Computed values

[r2SCAN] Fe3La2O7 (space group P2_1): net moment per magnetic atom from an unconstrained noncollinear calculation = 0.00 μB
[r2SCAN+U] PbCu6O8 (space group Fm-3m): net moment per magnetic atom from an unconstrained noncollinear calculation = 0.00 μB
[r2SCAN+U] Cu2O7Pb2 (space group Fd-3m): net moment per magnetic atom from an unconstrained noncollinear calculation = 0.00 μB
[r2SCAN+U] Cu2O6V3 (space group P-1): net moment per magnetic atom from an unconstrained noncollinear calculation = 0.00 μB
[r2SCAN+U] FeNa4O12OsW2 (space group P-1): net moment per magnetic atom from an unconstrained noncollinear calculation = 0.00 μB
[r2SCAN+U] Mo3O12Rh (space group P1): net moment per magnetic atom from an unconstrained noncollinear calculation = 0.00 μB
[r2SCAN] Al3FeN4 (space group P-42m): net moment per magnetic atom from an unconstrained noncollinear calculation = 0.24 μB
[r2SCAN] CaNb3O6 (space group Immm): net moment per magnetic atom from an unconstrained noncollinear calculation = 0.00 μB
[r2SCAN] MgNiFeRuO6 (space group R3): net moment per magnetic atom from an unconstrained noncollinear calculation = 2.00 μB
[r2SCAN+U] FeRhO3 (space group Pna21): net moment per magnetic atom from an unconstrained noncollinear calculation = 0.00 μB
[r2SCAN+U] Fe6GaIn3MnO18Ti (space group P3): net moment per magnetic atom from an unconstrained noncollinear calculation = 0.71 μB
[r2SCAN+U] Co5Cu2O8 (space group P2/m): net moment per magnetic atom from an unconstrained noncollinear calculation = 0.00 μB
[r2SCAN+U] Cu3O2(BO3) (space group P21/c): net moment per magnetic atom from an unconstrained noncollinear calculation = 0.00 μB
[r2SCAN+U] FeMoO3 (space group R-3): net moment per magnetic atom from an unconstrained noncollinear calculation = 0.00 μB
[r2SCAN+U] iron sesquioxide (space group Ia-3): net moment per magnetic atom from an unconstrained noncollinear calculation = 0.00 μB
[r2SCAN] ErGe2Mn2 (space group I4/mmm) (remark: 4f moments left out): net moment per magnetic atom from an unconstrained noncollinear calculation = 2.29 μB, net magnetization μ₀M with unconstrained spin directions = 0.61 T